First-principles data

| crystal | symmetry | case | theory | remark | E$_{surf}$ [J/m2] | observed |
|---|---|---|---|---|---|---|
| hexagonal RbTiPBr$_2$ | P$\bar{6}$m2 | (11$\bar{2}$0) surface plane, 6.3 Å slab | r²SCAN | doubtful: it includes the strain energy of another functional's geometry | 0.11 | - |
| Si2CGe | R3m | (11-20) surface, 5.3 Å film | revPBE+D3(BJ) | doubtful: it includes the strain energy of another functional's geometry | 1.60 | - |
| EuGe2-type CaSi$_2$ | P$\bar{3}$m1 | (11$\bar{2}$0) surface plane, 5.8 Å slab | PBE | - | 0.83 | - |
| Ge₃SSeTe | P3m1 | (11-20) face, 7.9 Å thick layer | LDA | doubtful: it includes the strain energy of another functional's geometry | 0.36 | - |
| tetragonal ordered Sc$_{0.5}$In$_{0.5}$N | I4$_1$/amd | (001) surface plane, 6.8 Å slab | PBEsol | - | 1.11 | - |
| CdZnO2 | P3m1 | (11-20) surface, 5.2 Å film | PBEsol+D3(BJ) | doubtful: it includes the strain energy of another functional's geometry | 1.04 | - |
| fcc Cu | - | (111) surface plane, 4.1 Å slab | BLYP | doubtful: it includes the strain energy of another functional's geometry | 0.67 | Cu (Fm-3m): mean surface energy 1.72 J/m² (solid at melting point) |
| hexagonal MoP | P$\bar{6}$m2 | (11$\bar{2}$0) surface plane, 6.4 Å slab | WC | doubtful: it includes the strain energy of another functional's geometry | 2.61 | - |